Compound  Case  Method  Remark  Mean nearest-neighbor distance of Sn [Å]  Shortest nearest-neighbor distance of Sn [Å]  Longest nearest-neighbor distance of Sn [Å]  Displacement of Sn from the lattice site [Å]  Mean nearest-neighbor distance of the replaced atom in the undoped host [Å]
substitutionally Sn-doped MgZnO2 (Pmc21, 12.5% of Zn sites, 2.6×10²¹ cm⁻³)  ordered alloy, periodic array of neutral dopants, at the undoped r2SCAN lattice, site symmetry m  r²SCAN  not checked against measurements; the host is distorted throughout the cell  2.283  2.112  2.783  0.11  1.982